Simulation summary

formula	space group	theory	remark	highest optical phonon frequency at Γ [cm^-1]
cubic AuMn4Ta	F-43m	MACE-MPA-0 (machine-learned potential)	without LO-TO splitting	211